the gas-phase silylation InF3 + Si2H6 → In(SiH3)F2 + SiH3F by transition-state theory with Eckart tunneling on r²SCAN-D4//ωB97X-D3(BJ) (remark: not checked against measurements) → log10 rate constant (cm3 molecule-1 s-1, 100 °C, high-P limit) -14.9, log10 rate constant (cm3 molecule-1 s-1, 200 °C, high-P limit) -14.8, log10 rate constant (cm3 molecule-1 s-1, 300 °C, high-P limit) -14.7, log10 rate constant (cm3 molecule-1 s-1, 400 °C, high-P limit) -14.6
O* on Ru(0001) with 5.9 pre-adsorbed CO* per nm², slab cell with a surface area of 1.02 nm² by rev-vdW-DF2 → net Bader charge of the adsorbate -0.84 e, change in work function due to adsorption 0.02 eV, highest harmonic vibrational frequency of the adsorbate 467 1/cm
PtCaSi (space group P213), at the r2SCAN equilibrium geometry by PBEsol + Boltzmann transport with a constant mean free path (remark: the same calculation in r2SCAN missed its lab check) → 295 K ordinary Hall coeff. (low field, − for electrons, + for holes) 8.82 ×10⁻¹⁰ m³/C
HfCl4 (space group P2/c) by optB88-vdW//rev-vdW-DF2 (remark: not checked against measurements; has imaginary modes) → ΔH_f -2.1 eV per atom; vs expt.: formation enthalpy -237 kcal/mol (298 K)
low-density amorphous InGaZnO4 (5.53 g/cm³), O atom (neighbours Zn at 1.93 Å (which has 4 O), In at 2.05 Å (4 O), In at 2.21 Å (5 O), In at 2.59 Å (5 O); 3.42 Å from the defect) at an O vacancy holding one H (charge +1; as H on metal; the missing O was bonded to 2 In and 1 Ga; nearest metals In at 2.1 Å, In at 2.2 Å, Ga at 2.9 Å, Zn at 3.8 Å and Zn at 4.1 Å) by HSE06 on r²SCAN geometries (remark: such values missed their lab check; a learned potential made the glass) → electric quadrupole coupling constant C_Q of the O-17 nucleus 4.24 MHz, EFG asymmetry parameter η 0.19
WSi2 (space group I4/mmm), La in solid solution, chemical potentials bounded by the elemental phases or spontaneous vacancy formation, competing compounds not considered by r2SCAN (remark: this method missed its lab check; may not be converged with the cell's size; this route is in doubt) → equilibrium activation energy Q for diffusion via Si vacancies in the W-rich limit, measured from its lowest-energy site 1.07 eV, activation energy for Si-vacancy-mediated diffusion at equilibrium under Si-rich conditions, referenced to the most stable site 1.73 eV
gaseous nPr, name: propyl radical by ωB97M-V//ωB97X-D3(BJ) (remark: not checked against measurements; the ion is at best metastable) → vertical detachment energy of the anion 0.28 eV
AlN (wurtzite), Zn content 8.33% and Hf content 8.33% of cation sites, (0001) film, equibiaxial strain +2%, one SQS realization, cell contents Al40Zn4Hf4N48 by LDA (remark: not checked against measurements) → piezoelectrically stiffened longitudinal sound velocity along the c axis 8.42 km s⁻¹
SiClCH3 dissociation into CH3 and SiCl on the Si-terminated (011) surface of IrSi (lattice axes b < a < c) by rev-vdW-DF2 (remark: this method missed its lab check) → E_a from the adsorbed reactant 0.97 eV
Al7BN8 (space group Cm), Hf on B's site, an ordered alloy by r²SCAN with HSE06 band edges + a polaron self-interaction correction (remark: this method missed its lab check on levels) → 0–0 transition energy for hole capture starting from charge state 0 4.16 eV, reorganization energy for hole capture by the q = 0 defect 0.76 eV, average vibrational quantum for hole capture by a center of charge 0 81 meV, lower bound on the electron–phonon coupling strength (Huang–Rhys S) for hole capture at defect charge 0 9.3, classical hole capture barrier (q = 0) 3.84 eV, emission FWHM at 300 K for hole capture in charge state 0 0.61 eV
gaseous TeHCl⁺, doublet, cation of: chlorohydridotellurium by ωB97X-D3(BJ) → vibrational zero-point energy 0.208 eV
the second transition state in the aqueous oxidation of the Si-P bond of SiH2(OH)-PH2 (a cluster model of phosphorus-doped silicon) by H2O2, 3 further explicit waters, etchant at 1 mol/L, multistep oxidation; at this point: H transfer by B3LYP-D4/C-PCM → Si–P distance to the leaving group 2.295 angstrom, unsigned wavenumber of the imaginary mode 514 1/cm
the reaction Mo(N(CH3)2)3* → Mo(N(CH3)2)2* + N(CH3)2* on Mo(321) by rev-vdW-DF2 (remark: this method puts whole depositions too far uphill) → ΔE of reaction with adsorbates at infinite separation -1.23 eV
rutile TiO2 with 3 Ga for Ti and 1 interstitial Ga in 12 formula units, lowest arrangement found, stress-free, space group P1, the ideal rutile cell's axes a ≤ b, single domain at 0 K and fixed strain by PBEsol (remark: the same calculation in r2SCAN+rVV10 missed its lab check; the rutile cell can't hold a distortion that may lower it; undoped rutile TiO2 comes out much too soft) → average static permittivity ⟨ε_s⟩ 66.6, ε_s along a 54.6, ε_b(0) 52.9, static permittivity ε_c 92.4
hexagonal Laves phase Os2La, at the r2SCAN equilibrium geometry by r²SCAN + spin-orbit coupling → G/A (ballistic) across (0001) 0.481 ×10¹⁵ S/m², G/A (ballistic) across (10-10) 0.493 ×10¹⁵ S/m², G/A (ballistic) across (11-20) 0.502 ×10¹⁵ S/m², G/A (ballistic) across (10-11) 0.520 ×10¹⁵ S/m²
MgF2(s) (space group P42/mnm), etch reaction MgF2(s) + HCl(g) → MgFCl(g) + HF(g) by HSE06-D3(BJ)//r²SCAN+rVV10 (remark: only r2SCAN+rVV10 has a lab check's verdict) → overall reaction energy, normalized per atom removed 3.97 eV
(101) surface of anatase TiO2, initially clean, following adsorption of 0.9 HBr nm⁻², 1.16 nm² slab cell by r²SCAN+rVV10 → valence band edge of the slab, referenced to the vacuum level -7.32 eV, conduction band minimum of the slab relative to vacuum -5.32 eV
diamond-cubic Ge (space group Fd-3m), S on Ge's site, net spin 1 μB at charge +1 and 0 μB at charge 0 by r2SCAN (remark: it has rearranged away from the named sites; this method missed its lab check) → trap level E_t − E_v (+/0) 0.33 eV, trap depth E_c − E_t (+/0) 0.12 eV; vs expt.: Ge (Fd-3m): defect level below the conduction band 0.3 eV (for S, donor (+/0), substitutional)
MoO2(NH3)* rearrangement to MoO(NH2)(OH)* over Mo/N-terminated β-Mo2N(001) by rev-vdW-DF2 → stretched N-H bond length in the TS geometry (bond breaking) 1.39 angstrom, TS H···O distance (bond formation) 1.15 angstrom, ν_imag of the transition state (magnitude, slab frozen) 1055 1/cm, net adsorbate charge at the transition state from Bader analysis -0.84 e, zero-point energy contribution to the forward activation barrier -0.15 eV
reaction Ti(CH3CH(CH3)O)2(NH)* → Ti(CH3CH(CH3)O)2* + NH* on N/Ti-terminated TiN(100) by r²SCAN+rVV10//rev-vdW-DF2 (remark: the same calculation in rev-vdW-DF2 missed its lab check) → E_a from the adsorbed reactant 2.37 eV
amorphous indium-zinc oxide (1:2 In:Zn), In atom (neighbours O at 2.08, 2.08, 2.10 and 2.36 Å; H at 1.96 and 2.10 Å; nearest metal Zn at 2.96 Å; 1.91 Å from the defect) at an O vacancy holding two H (charge +1; as two H on metals; the missing O was bonded to 1 In and 3 Zn; nearest metals Zn at 1.7 Å, In at 1.9 Å, Zn at 2.2 Å, Zn at 2.7 Å and In at 3.2 Å) by r2SCAN (remark: a learned potential made the glass; this form is never the stable one in HSE06) → s-orbital spin population in the atom's PAW sphere -0.007 electrons, p contribution to the atom's net spin in its projector augmented-wave (PAW) sphere -0.003 electrons, local d spin magnetization in the PAW sphere 0.016 electrons
aminated m-HfO2(001) with 3.8 bridging NH2/nm² and 3.8 bridging OH/nm², surface Hf atom (bonded to 5 O and N, and to O of the adsorbate; 1.2 Å below the adsorbate-free surface's top heavy atom; one of 2 alike) beside reacted acetylacetone (enol) (split into C5H7O2 (on Hf) and H (on N)), at a coverage of 0.95/nm² by r²SCAN ΔSCF on r²SCAN+rVV10 geometries (remark: its lab check passed, but had no case like this; the surface is metastable, as it has a lower form; other products may be lower; less sure for a transition metal in a compound) → Hf 4f7/2 relative binding energy (substrate line set to zero) -0.09 eV, initial-state Hf 4f7/2 chemical shift referenced to the substrate signal -0.23 eV, Hf 4f7/2 XPS shift due to final-state effects, measured from the substrate's own peak 0.14 eV
C2H4* on Al-terminated RuAl(100) by r²SCAN+rVV10//rev-vdW-DF2 (remark: the same calculation in rev-vdW-DF2 missed its lab check) → surface binding energy of the adsorbate, E_b (negative if bound) -0.81 eV, formation energy referenced to gas-phase CH4 and H2 1.80 eV
second intermediate in the aqueous cleavage of the Si-N bond of Si(NHSiH3)F2-NHSiH3 (a cluster model of silicon nitride) by HF with H3O⁺, 3 further explicit waters, etchant at 1 mol/L, its parts already together, associative path; at this point: adduct by B3LYP-D4/C-PCM → Si–N distance to the leaving group 1.856 angstrom